Calculations on a sheet of ZrSnS2Se2 with r2SCAN yield an electron affinity of 6.20 eV. With PBE, we obtain for a free-standing 2D crystal of ordered Sn0.5Si0.5F4 (remark: doubtful) an electron affinity of 6.27 eV. Calculations on a free-standing 2D crystal of Bi2OS2 with PBE+D3(BJ) yield an electron affinity of 4.16 eV. With PBE+D3(BJ), we obtain for a free-standing 2D crystal of Mg2SnSe6S (remark: doubtful) an electron affinity of 4.55 eV. With HSE06@PBE, we obtain for a free-standing 2D crystal of BiSb3Se3Te3 (in-plane ε_xx = ε_yy = +2.4%) (remark: doubtful) an electron affinity of 4.46 eV. With r2SCAN, we obtain for a free-standing 2D crystal of BAs an electron affinity of 4.11 eV. Calculations on a sheet of Bi2Sb2STe5 with PBEsol+D3(BJ) (remark: doubtful) yield an electron affinity of 4.43 eV. With PBE, we obtain for a free-standing 2D crystal of ordered GeS0.5Se0.5 (in-plane ε_xx = ε_yy = +1%) (remark: doubtful) an electron affinity of 3.32 eV. Calculations on a free-standing 2D crystal of CdCl2 (in-plane ε_xx = ε_yy = -0.8%) with LAK yield an electron affinity of 3.77 eV. With PW91, we obtain for a sheet of CoBrCl an electron affinity of 5.97 eV. Calculations on a free-standing 2D crystal of SnBiSbSe4 with r2SCAN (remark: doubtful) yield an electron affinity of 4.91 eV. With HSE06@PBE, we obtain for a sheet of Bi2Te2Se (+3% biaxial strain in its plane) (remark: doubtful) an electron affinity of 5.10 eV. With PBEsol, we obtain for a sheet of BaSb2Te4 (on the lattice of PbSb2Te4) an electron affinity of 4.37 eV. Calculations on a sheet of Sn2SSe with HSE06 yield an electron affinity of 3.06 eV. With PW91, we obtain for a sheet of ZrSeTe (remark: doubtful) an electron affinity of 5.28 eV. With rev-vdW-DF2, we obtain for a free-standing 2D crystal of ordered In0.5Ga0.5Se (in-plane ε_xx = ε_yy = +1.5%) (remark: doubtful) an electron affinity of 4.99 eV.